DFT results

B2GP-PLYP-D3(BJ)//ωB97X-D3(BJ) gives the gas-phase ion-pair formation e⁻ + TaCl5(py) → TaCl5⁻ + pyridine⁺ + e⁻ (py: pyridine) (remark: not checked against measurements) a thermodynamic threshold energy at 0 K of 8.08 eV.
CCSD(T)//ωB97X-D3(BJ) gives the gas-phase dissociative ionization e⁻ + Co(MeCp) → Co⁺ + MeCp + 2 e⁻ (remark: not checked against measurements; a large triples correction) a thermodynamic threshold energy at 0 K of 10.72 eV.